compound & space group & case & theory & remark & result \\
\hline
SrIn₂Se₄ & I422 & - & DFT-r2SCAN & - & ε∞ (isotropic average) 6.016; direction-averaged n(0) 2.453; birefringence Δn (ne − no) 0.351 \\
Al₂SnSe & I4̄2d & - & DFT-PBEsol & doubtful & ε∞ (isotropic average) 13.68; direction-averaged n(0) 3.698 \\
BeAlSiPN₂ & Cc & - & r2SCAN+D3(BJ) & - & ε∞ (isotropic average) 6.393; direction-averaged n(0) 2.528 \\
Pb2CdS3 & Immm & +4.5% biaxial strain in the (001) plane & SG4 & doubtful & ε∞ (isotropic average) 14.08; direction-averaged n(0) 3.752 \\